## Al2SiO5/GaN(0001) interface with a nearby nitrogen vacancy, GaN side of interface 2, the N-face (000-1) of GaN facing Al2SiO5, 3.5 Å in, 4 Ga neighbours
HISS results
remark: one site in one model; a metastable level in HSE06; the same calculation in HSE06 missed its lab check
transition level above valence band of GaN (+1/0): 4.06 eV
transition level above valence band of GaN (0/-1): 3.59 eV